DFT results

DFT-r2SCAN run on Ba4Ag2Ga (R-3m), Cd substituting for Ag, 1 in 8 finished: N(E) within ~0.4 eV of EF = 0.747 states/eV per atom
DFT-r2SCAN run on Ti2Al (P-62m, #189), neutral Ti on the Al site, supercell of 36 atoms finished: N(E) within ~0.4 eV of EF = 0.729 states/eV per atom